Compound  Space group  Case  Method  Surface energy [J/m²]
lead aluminate  Ama2, orthorhombic  (110) face  DFT-r2SCAN  1.28